[DFT (PBE)] orthorhombic VOTe [Cmmm], (100) surface plane, 12.8 Å slab: E_surf = 0.16 J m-2